Computed values

| formula | space group | case | method | result |
|---|---|---|---|---|
| FePSe | P2_1/c | -0.75% [001] uniaxial strain | HSE | volume 14.0 Å³/atom |
| WNbV2C3 | R3m | - | MACE-MPA-0 (machine-learned potential) | lowest optical phonon at the zone centre (negative if imaginary) 68.48 cm⁻¹ |